1. aqueous [Co(C2H4NO2)2(H2O)2]⁺, octahedral, singlet, ligand bound by 2 amine N and 2 carboxyl O; ligand, in any protonation state: glycinate: B3LYP-D4/C-PCM with no outer waters Co–O(carboxyl) bond length 1.872 angstrom, Co–N(amine) distance 1.950 angstrom, d(Co–OH2) 1.966 angstrom